compound, symmetry, theory, surface energy γ [J m-2]
triclinic Ru2Cr2La3SrO12(111), No. 1, r²SCAN, 1.45